DFT results

Formula; Case; Functional; Remark; Result
planar-constrained hexagonal h-GaN with 8.33% of the cations replaced by Gd; wz (0001) in-plane lattice, ε_∥ = +3%, 1 SQS, Ga44Gd4N48; DFT-PBEsol; "the same calculation in HSE06 missed its lab check; 4f levels left out"; theoretical bandgap (counting any defect levels) 1.35 eV
wurtzite AlN with Sc on 4.17% of the cation sites; stress-free, one quasi-random Al46Sc2N48 cell; HSE06 on r²SCAN+rVV10 geometries; this method missed its lab check; theoretical bandgap (counting any defect levels) 5.57 eV
monoclinic (P21/c) HfO2 with La on 12.5% of the cation sites and Mo on 6.25% of the cation sites; stress-free, one quasi-random Hf26La4Mo2O64 cell; r²SCAN+rVV10; "not checked against measurements; the monoclinic phase is strongly distorted"; theoretical bandgap (counting any defect levels) 2.29 eV
Zn-Hf codoped zincblende AlN with 4.17% and 4.17% of the cations replaced, respectively; fully relaxed Al44Zn2Hf2N48 supercell, one special quasi-random structure; HSE06 on r²SCAN+rVV10 geometries; this method missed its lab check; theoretical bandgap (counting any defect levels) 3.19 eV
Gd,F-codoped monoclinic Hf0.5Zr0.5O2 (P21/c) with Gd on 3.12% of cation sites and F on 1.56% of anion sites; fully relaxed Zr16Hf15GdO63F supercell, one special quasi-random structure; HSE06 on r²SCAN+rVV10 geometries; "not checked against measurements; 4f levels left out"; theoretical bandgap (counting any defect levels) 5.42 eV
lanthanum- and germanium-doped Pca2_1 ZrO2 with the two dopants on 6.25% and 3.12% of the cation sites respectively and 1.56% of the O sites vacant for charge compensation; fully relaxed Zr29La2GeO63 supercell, one special quasi-random structure; HSE06 on r²SCAN+rVV10 geometries; not checked against measurements; theoretical bandgap (counting any defect levels) 5.31 eV
O-deficient, Ca-doped monoclinic Hf0.5Zr0.5O2 (P21/c), 3.12% of cation sites holding Ca and 1.56% of O sites empty for charge neutrality; fully relaxed Zr16Hf15CaO63 supercell, one special quasi-random structure; DFT-HSE06; not checked against measurements; theoretical bandgap (counting any defect levels) 5.40 eV
the 180° domain wall on (10-10) in wurtzite GaN; the zigzag inversion boundary IDB*, at -1% biaxial strain across the polar axis; r²SCAN+rVV10; "not checked against measurements; small changes of the gap are unreliable"; "theoretical bandgap (of a single domain, on the supercell's k-mesh) 2.41 eV; theoretical bandgap (with the walls, on the supercell's k-mesh) 2.47 eV; valence band maximum relative to that of a single domain -0.02 eV; change in conduction band minimum from the single-domain value 0.04 eV"
Pca2₁ HfO2 with an uncompensated oxygen-vacancy concentration of 3.12% of the O sublattice; (111) film at -2% biaxial strain, Hf32O62 cell, lowest unconstrained path found for polarization reversal in 32 formula units; HSE06 on r²SCAN+rVV10 geometries; -; theoretical bandgap (at the transition state) 2.31 eV
bilayer of MoSSe (S-Mo-Se from the bottom) on MoSSe (Se-Mo-S from the bottom) in AbA BaB stacking; stacking notation starts at the bottom, capitals mark anions; HSE06 on r²SCAN+rVV10 geometries; not checked against measurements; theoretical bandgap 1.50 eV
Sr4Ti3O10:Al,Nb (RP structure, 1 Al_Ti and 1 Nb_Ti per 2 f.u.); lowest arrangement found, stress-free, space group Cmmm; r²SCAN+rVV10; not checked against measurements; theoretical bandgap 2.31 eV
tetragonal (P42/nmc) HfO2 doped with La on 6.25% of the cation sites, with compensating vacancies on 1.56% and uncompensated vacancies on 1.56% of the O sites; fully relaxed Hf30La2O62 supercell, one special quasi-random structure; DFT-r2SCAN; "not checked against measurements; the tetragonal cell is distorted, and is tetragonal only on average"; theoretical bandgap (counting any defect levels) 1.72 eV
TiO2 (anatase, 8 f.u. cell, 1 S in place of O); stress-free, space group Cm; DFT (LDA); "not checked against measurements; functionals give different space groups"; theoretical bandgap 1.52 eV
antipolar orthorhombic (Pbca) ZrO2 with C on 6.25% of the cation sites; stress-free, one quasi-random Zr30C2O64 cell; DFT-r2SCAN; not checked against measurements; theoretical bandgap (counting any defect levels) 4.07 eV
single layer of SnS-type SnS; biaxial strain of +1%, optimized from a polar starting geometry; DFT (LDA); not checked against measurements; theoretical bandgap 1.25 eV
brookite TiO2 with 2 Al for Ti and 2 Ta for Ti in 8 formula units; minimum-energy configuration among those examined, symmetry P1, at zero applied stress; HSE06 on r²SCAN+rVV10 geometries; "not checked against measurements; the brookite cell's phonons weren't tested"; theoretical bandgap 4.30 eV